Calculations on the (101) surface of iron nickel silicide FeNiSi (Pnma) (slab: large) with learned potential, on a structure that it relaxed and DFT didn't yield a Cl adsorption energy from a machine-learned potential (geometry optimized with that potential, not DFT) of -1.67 eV, an E_ads of OH (MLIP energy and geometry, no DFT relaxation) of -0.87 eV and a MLIP adsorption energy of Cl relative to that of OH (MLIP-relaxed structure, no DFT relaxation) of -0.798 eV.

Calculations on the (023) surface of Y3Mg2Cu3 intermetallic (Cmcm) (slab: large) with learned potential, on a structure that it relaxed and DFT didn't yield a Cl adsorption energy from a machine-learned potential (geometry optimized with that potential, not DFT) of -3.33 eV, an E_ads of OH (MLIP energy and geometry, no DFT relaxation) of -2.80 eV and a MLIP adsorption energy of Cl relative to that of OH (MLIP-relaxed structure, no DFT relaxation) of -0.533 eV.